Task: estimate the rev-vdW-DF2 result for hexagonal B2NAs (P-6m2).
Answer: mass per unit volume 3.418 g/cm^3, mean nearest-neighbour distance 1.764 angstrom, cell length a 3.055 angstrom and average As-site bond length (3 nearest neighbors) 1.764 angstrom

Q: What does DFT (PBEsol) give for InAlSb2 (Pmc21)?
A: The mass per unit volume is 5.048 g/cm^3, the mean nearest-neighbour distance is 2.700 angstrom, the cell length a is 4.466 angstrom, the unit cell dimension b is 7.724 angstrom, the c is 7.349 angstrom and the average Sb-site bond length (4 nearest neighbors) is 2.742 angstrom.

Q: What does DFT (PBEsol) give for rhombohedral BiLiO3 (R-3c)?
A: The mass per unit volume is 7.290 g/cm^3, the mean nearest-neighbour distance is 1.947 angstrom, the cell length a is 5.407 angstrom, the c is 14.25 angstrom and the average Bi-site bond length (6 nearest neighbors) is 2.118 angstrom.

Q: What does DFT (PBEsol) give for rock salt InN (biaxial ε_∥ = -1.5%, (001) plane)?
A: The mass per unit volume is 8.653 g/cm^3, the mean nearest-neighbour distance is 2.290 angstrom, the smallest first-neighbour distance of indium is 2.290 angstrom, the largest In–ligand distance in the first coordination shell is 2.357 angstrom and the perpendicular strain ε_⊥ along the (001) normal is 1.361 %.
In the lab, unstrained InN (P63mc) shows a density of 6.81 g/cm³ (298 K).